Calculated properties

PBEsol on HSE06 geometries gives Va_Ge in rutile germanium oxide (charge -1, spin 1/2, about Cs symmetry, nucleus: Ge with 6 O at 1.77 to 1.96 Å, 3.48 Å from the atom with the most spin, mean of 2 alike) (remark: the state is in doubt) a ⁷³Ge NQCC (eQV_zz/h) of 42.4 MHz and an atomic spin population (Voronoi partitioning) of 0.002 electrons.